Simulation summary

Ba4SrIn in P4/mmm | r2SCAN | shear modulus 7.9 GPa | Young's modulus 19.3 GPa | Poisson ratio 0.23 | density 3.70 g/cm³ | hydrostatic bulk modulus 12.0 GPa | universal anisotropy index 0.05
YRu2SiC in Cmcm | r2SCAN | plasma frequency 3.39 eV | rms Fermi velocity 3.86 ×10⁵ m/s | resistivity times mean free path 17.6 ×10⁻¹⁶ Ω m² | lowest plasma frequency 2.83 eV | highest plasma frequency 3.87 eV | resistivity times mean free path along best axis 13.6 ×10⁻¹⁶ Ω m²
VRhPt2 in Amm2 | r2SCAN | mean Bader basin volume (V) 9.0 Å³ | mean Bader basin volume (Rh) 14.7 Å³ | mean Bader basin volume (Pt) 16.7 Å³
Sr4PtO6 in R-3c | r2SCAN | electron mass (in the ab plane) 3.4 m_e | electron mass (along c) 3.1 m_e
UHSI in R3m | HSE06 | calculated least direct gap 2.67 eV
Cu3NbTe3S in R3m | r2SCAN+rVV10 | calculated least direct gap with spin-orbit coupling 1.58 eV
Cu2Fe3V(PO4)6 in P1 | r2SCAN+U | energy above hull 50 meV/atom | density 3.54 g/cm³
Mn22SiC6 in Fm-3m | r2SCAN | electrons per atom (filled shells, Mn 3d) 5.7 | band centre from the Fermi level (filled shells, Mn 3d) -2.88 eV | electrons per atom (filled shells, Si 3p) 3.3 | band centre from the Fermi level (filled shells, Si 3p) -4.38 eV | electrons per atom (filled shells, C 2p) 3.5 | band centre from the Fermi level (filled shells, C 2p) -5.32 eV
Ca2Cu3Si in P63/mmc | r2SCAN | shear modulus 43.0 GPa | Young's modulus 109 GPa | Poisson ratio 0.26 | density 4.87 g/cm³ | hydrostatic bulk modulus 76.6 GPa | universal anisotropy index 0.17
Tm2CuB4O10 in P21/c | r2SCAN | nearest neighbours (B–O) 1.41 Å | nearest neighbours (Cu–O) 1.93 Å | nearest neighbours (Tm–O) 2.17 Å
Ba2Mg2As2O in P63/mmc | r2SCAN+rVV10 | elastic constant (C11) 98.2 GPa | elastic constant (C12) 46.3 GPa | elastic constant (C13) 28.1 GPa | elastic constant (C33) 90.4 GPa | elastic constant (C44) 42.4 GPa
YGa5Al in P4/mmm | r2SCAN | unscreened plasma energy of free electrons 7.33 eV | lowest plasmon 13.99 eV | plasmonic quality −ε1/ε2 at 633 nm 1.1 | sunlight absorbed by an opaque piece 22 % | daylight through a 10 nm film 18 % | width of hyperbolic range 0.00 eV
Na2TlAsBr6 in R3 | r2SCAN+rVV10 | mean Bader charge (Na) 0.87 e | mean Bader charge (Tl) 0.69 e | mean Bader charge (As) 1.08 e | mean Bader charge (Br) -0.59 e
thorium monoarsenide (ThAs) in Fm-3m | r2SCAN+rVV10 | elastic constant (C11) 264 GPa | elastic constant (C12) 31.1 GPa | elastic constant (C44) 28.3 GPa
EuY3S6 in P21/m, 151Eu Mössbauer spectrum | r2SCAN | isomer shift against EuF3 (Eu) -5.1 mm/s
Ta2V3Ni in R-3m | r2SCAN | bulk modulus 217 GPa